Calculated properties

When the reaction Ru(C2H5)Cp(CO)2* → Ru(C2H5)(CO)2* + (Cp)* on Ru(0001) precovered with 7.5 H per nm² (cell cross-section 1.59 nm^2) is calculated with harmonic transition-state theory on RPBE//rev-vdW-DF2 (remark: DFT didn't follow the whole path; may be too fast, as any rise to the separated fragments isn't counted), the decadic logarithm of the forward rate coefficient in s⁻¹ at 200 °C is 6.1, the decadic logarithm of the forward rate coefficient in s⁻¹ at 300 °C is 7.3, the decadic logarithm of the forward rate coefficient in s⁻¹ at 400 °C is 8.2 and the decadic logarithm of the reactive sticking coefficient at 300 °C in the absence of blocking by the layer is -12.1.
When the bond scission of adsorbed MoCl4 that gives MoCl3* and Cl* on molybdenum (321) is calculated with harmonic transition-state theory on optB88-vdW//rev-vdW-DF2 (remark: the same calculation in rev-vdW-DF2 missed its lab check on barriers; it probably has a faster way to split; a reactant or product has no intact minimum; further bonds break past the saddle), the decadic logarithm of the forward rate coefficient in s⁻¹ at 200 °C is 11.7, the decadic logarithm of the forward rate coefficient in s⁻¹ at 300 °C is 11.8, the decadic logarithm of the forward rate coefficient in s⁻¹ at 400 °C is 11.9 and the common logarithm of the reaction probability per molecule striking the surface from the gas at 300 °C is 0.0.